When a C atom (bonded to 3 H and N; one of 3 alike) of intact adsorbed AlH3(NMe3) on pristine rhodium (111) substrate (surface concentration Γ = 1.01 nm⁻²) is calculated with PBEsol ΔSCF on r2SCAN+rVV10 geometries (remark: its lab check passed, but had no case like this; partly dissociated, with a bond stretched by over 18%; the hole is probably overscreened in this small cell; a charge-transfer final state, so the main line may lie higher), the EB(C 1s) (EF = 0, calibrated to one experimental line) is 287.39 eV.

When a C atom (bonded to 3 H and Al; one of 2 alike) of intact adsorbed AlMe2(OiPr) on clean MgO(100) surface (surface concentration Γ = 0.71 nm⁻²) is calculated with PBEsol ΔSCF on r2SCAN+rVV10 geometries (remark: its lab check passed, but had no case like this), the binding energy Eb of the carbon 1s level with respect to the vacuum level of the surface without adsorbates (calibrated to one measured line) is 288.04 eV.

When a C atom (bonded to 3 C and O) of intact adsorbed tBuOH on clean NiSi(010) (Pnma setting, b the shortest axis) (surface concentration Γ = 0.89 nm⁻²) is calculated with RPBE ΔSCF on r2SCAN+rVV10 geometries (remark: its lab check passed, but had no case like this; the thin slab distorts; the surface is metastable, as it has a lower form), the EB(C 1s) (EF = 0, calibrated to one experimental line) is 287.30 eV.

We ran RPBE ΔSCF on r2SCAN+rVV10 geometries on a C atom (in C2H5; bonded to 3 H and C, and to Co of the surface) of the adsorbed product of the step ZnEt2 → ZnEt* + Et* on pristine cobalt (0001) substrate (surface concentration Γ = 1.19 nm⁻²) (remark: its lab check passed, but had no case like this; the product may have lower forms) and found that its EB(C 1s) (EF = 0, calibrated to one experimental line) is 284.63 eV.

We ran r2SCAN ΔSCF on r2SCAN+rVV10 geometries on a C atom (in a molecule with no bond to the surface; bonded to H, 2 C and Hf; one of 5 alike) of intact adsorbed HfCp(NMe2)3 on 1 ML H(fcc)/Ru(0001) (surface concentration Γ = 0.99 nm⁻²) (remark: its lab check passed, but had no case like this; at best metastable, as a reacted form is lower; the hole is probably overscreened in this small cell; a charge-transfer final state, so the main line may lie higher) and found that its EB(C 1s) (EF = 0, calibrated to one experimental line) is 284.61 eV.

We ran PBEsol ΔSCF on r2SCAN+rVV10 geometries on a C atom (bonded to H and 2 C, and to 3 Mo of the surface) of intact adsorbed RuCp2 on pristine molybdenum (110) substrate (surface concentration Γ = 0.89 nm⁻²) (remark: its lab check passed, but had no case like this; partly dissociated, with a bond stretched by over 18%) and found that its EB(C 1s) (EF = 0, calibrated to one experimental line) is 284.56 eV.

When a C atom (in C8H10O2Ru; bonded to 3 H and C; one of 2 alike) of the adsorbed product of the step Ru(dmbd)(CO)3 → Ru(dmbd)(CO)2* + CO* (dmbd = 2,3-dimethylbutadiene) on pristine tungsten (110) substrate (surface concentration Γ = 0.88 nm⁻²) is calculated with RPBE ΔSCF on r2SCAN+rVV10 geometries (remark: its lab check passed, but had no case like this; the product may have lower forms), the EB(C 1s) (EF = 0, calibrated to one experimental line) is 284.58 eV.

We ran HSE06 ΔSCF on r2SCAN+rVV10 geometries on a C atom (bonded to H and 2 C; one of 5 alike) of intact adsorbed aniline on hydroxyl-covered α-Al2O3(1-102) bearing 4.1 bridging and 4.1 terminal OH per nm² (surface concentration Γ = 0.82 nm⁻²) and found that its binding energy Eb of the carbon 1s level with respect to the vacuum level of the surface without adsorbates (calibrated to one measured line) is 289.77 eV.